DFT results

In5Ga3As8 (space group Pm), neutral Ga vacancy (site 1 of 3), 32-atom cell, from the pure elements by r2SCAN (remark: doubtful) → defect formation energy 3.6 eV
Hf5Ir3 (space group P63/mcm), Au substituting for Ir, 16.7% Au by rev-vdW-DF2 → density of states within about 0.4 eV of the Fermi level 0.866 states/eV per atom
Mo8V3 (space group C2/m), Ti-on-vanadium substitution (Ti_V) (site 2 of 2), on 1 of 9 sublattice sites by PBEsol → substitution energy -0.2 eV
Au4Pd3Sc2 (space group C2/m), (001) surface, 8.0 Å thick film by PBEsol → surface energy 1.6 J/m2